bare a-HfO2, (cyclopentadienyl)tris(dimethylamido)hafnium adsorbed, 1.19 nm² supercell by transition-state theory on ωB97M-V//r2SCAN+rVV10 (remark: not checked against measurements; crowded by its periodic images; one patch of a glass that a learned potential made) → Arrhenius activation energy of molecular desorption (250 °C) 3.27 eV, log10 of the rate constant of molecular desorption in s⁻¹ (150 °C) -15.2, log10 of the rate constant of molecular desorption in s⁻¹ (250 °C) -7.7, log10 of the rate constant of molecular desorption in s⁻¹ (350 °C) -2.7, log10 of the rate constant of molecular desorption in s⁻¹ (450 °C) 0.9
bare TiN(100), reaction Ru(tmm)(CO)3 → Ru(tmm)(CO)2* + CO* (Ru(tmm)(CO)3 = tricarbonyl(trimethylenemethane)ruthenium) at a full inhibitor layer of iodoethane (bound by EtI → C2H5* + I*; 1.7 per nm²), 1.78 nm² cell, gas at 10 Pa by transition-state theory on rev-vdW-DF2//r2SCAN+rVV10 (remark: not checked against measurements; an unconfirmed saddle; its electronic state is in doubt; with estimated vibrations) → Arrhenius activation energy of the reaction from the adsorbed state (250 °C) 1.14 eV, log10 of the rate constant of the reaction from the adsorbed state in s⁻¹ (250 °C) 2.1, log10 of the forward rate per site in s⁻¹, ignoring the reverse reaction (250 °C) -2.7
clean (110) facet of W, AlCl3 adsorbed on a full inhibitor layer of aniline (bound by aniline → C6H6N* + ½ H2; 2.7 per nm²), 1.48 nm² supercell by optB88-vdW//r2SCAN+rVV10 (remark: not checked against measurements) → molecular adsorption energy (negative if bound) -1.74 eV
amorphous SiO2 with adsorbed O-Mo(PhEt)(PhEt·H)* (OH density 4.1 per nm²) from the addition of bis(ethylbenzene)molybdenum to O-H* with no gas-phase byproduct, reaction Mo(PhEt)(PhEt·H)* + H2 → MoH(PhEt)(PhEt·H)* + H* (with that H on an atom that held the fragment, and then MoC16H22 leaves to the gas), 1.45 nm² supercell by ωB97M-V//r2SCAN+rVV10 (remark: not checked against measurements; a lower path may exist; an approximate top, which may be no true saddle; one patch of a glass that a learned potential made; the precursor's own reaction is doubtful; the saddle covers only part of the step; the slab has a lower form) → activation barrier (from the adsorbed state) 1.00 eV, transition-state energy (relative to the separated reactants) 0.91 eV
bare Cu(111), tricarbonyl(trimethylenemethane)ruthenium adsorbed on a full inhibitor layer of p-toluidine (bound by toluidine → C7H8N* + ½ H2; 4.0 per nm²), less one molecule per cell,, 1.48 nm² cell, gas at 10 Pa by transition-state theory on r2SCAN+rVV10 (remark: not checked against measurements; with estimated vibrations) → log10 of the equilibrium fractional coverage by the intact molecule, ignoring reactions (250 °C) -8.4
clean (0001) facet of Ru, HfCl4 adsorbed on a full inhibitor layer of 1,3-diisopropylimidazol-2-ylidene (bound by IiPr → C9H15N2* + ½ H2; 1.9 per nm²), less one molecule per cell,, in-plane cell area 1.57 nm², pressure of the gas 10 Pa by transition-state theory on r2SCAN+rVV10 (remark: not checked against measurements; with estimated vibrations) → log10 of the equilibrium fractional coverage by the intact molecule, ignoring reactions (250 °C) 0.0